Q: What does r²SCAN give for a MgZr3Pt2PdIn2(010) slab (space group No. 38) (19.6 Å thick layer)?
A: The near-Fermi-level density of states (DOS, window half-width ≈ 0.2 eV) is 0.652 states/eV per atom.

Q: What does r²SCAN give for U2TlSe6 (space group No. 71)?
A: The near-Fermi-level density of states (DOS, window half-width ≈ 0.2 eV) is 0.229 states/eV per atom, the spin polarisation in the vicinity of the Fermi level is 62.42 % and the highest spin moment of any atom is 2.018 Bohr magnetons.

Q: What does r²SCAN+SOC give for an AuAl(100) slab (space group No. 62) (9.3 Å thick layer) (remark: doubtful)?
A: The near-Fermi-level density of states (DOS, window half-width ≈ 0.2 eV) is 0.278 states/eV per atom.

Q: What does PBEsol give for a La3RuSn(010) slab (space group No. 11) (7.2 Å thick layer)?
A: The near-Fermi-level density of states (DOS, window half-width ≈ 0.2 eV) is 0.857 states/eV per atom.

Q: What does r²SCAN give for a Sc2Cu2Sn(101) slab (space group No. 127) (7.8 Å thick layer)?
A: The near-Fermi-level density of states (DOS, window half-width ≈ 0.2 eV) is 0.601 states/eV per atom.

Q: What does HSE12s give for the (100) surface of Pd2AsTe (space group P21/c) (8.1 Å film)?
A: The near-Fermi-level density of states (DOS, window half-width ≈ 0.2 eV) is 0.301 states/eV per atom.

Q: What does r²SCAN+SOC give for the (101) surface of CaPd2Au4 (space group I4/mmm) (8.4 Å film) (remark: doubtful)?
A: The near-Fermi-level density of states (DOS, window half-width ≈ 0.2 eV) is 0.351 states/eV per atom.

Q: What does r²SCAN give for the (010) surface of ZrTi2Nb6 (space group C2/m) (9.2 Å film)?
A: The near-Fermi-level density of states (DOS, window half-width ≈ 0.2 eV) is 1.358 states/eV per atom.

Q: What does HSE06 give for a HfTa2NbN4(11-20) slab (space group No. 156) (4.5 Å thick layer)?
A: The near-Fermi-level density of states (DOS, window half-width ≈ 0.2 eV) is 0.355 states/eV per atom.

Task: estimate the HSE06 result for BaGa (space group No. 194).
Answer: near-Fermi-level density of states (DOS, window half-width ≈ 0.2 eV) 0.961 states/eV per atom

Q: What does optB88-vdW give for a two-dimensional crystal of Lu2SnCl2 (space group No. 164) (2-layer)?
A: The near-Fermi-level density of states (DOS, window half-width ≈ 0.2 eV) is 0.248 states/eV per atom.

Task: estimate the LDA result for an AlB2-type ScZn2(11-20) slab (10.7 Å thick layer).
Answer: near-Fermi-level density of states (DOS, window half-width ≈ 0.2 eV) 1.066 states/eV per atom

Task: estimate the r²SCAN result for a (111)-oriented film of Hf2Co6B (roughly 9 angstroms thick, using the ordered phase's crystallographic axes, outermost cobalt atoms replaced by iron).
Answer: near-Fermi-level density of states (DOS, window half-width ≈ 0.2 eV) 0.648 states/eV per atom, spin polarisation in the vicinity of the Fermi level -68.58 % and highest spin moment of any atom 2.586 Bohr magnetons

Task: estimate the r²SCAN result for a Nb2V2C3(001) slab (space group No. 12) (10.0 Å thick layer).
Answer: near-Fermi-level density of states (DOS, window half-width ≈ 0.2 eV) 0.491 states/eV per atom

Task: estimate the PBEsol result for Au2AgIn (space group I-4m2).
Answer: near-Fermi-level density of states (DOS, window half-width ≈ 0.2 eV) 0.292 states/eV per atom, mean Fermi velocity ⟨v_F⟩ 10.90 10⁵ m/s, polycrystalline shear modulus in the Voigt-Reuss-Hill approximation 26.54 GPa, E_VRH 74.47 GPa, C11 151.2 GPa and C12 129.2 GPa

Q: What does HSEsol give for a NiAlGe(110) slab (space group No. 216) (7.9 Å thick layer) (remark: doubtful)?
A: The near-Fermi-level density of states (DOS, window half-width ≈ 0.2 eV) is 0.462 states/eV per atom.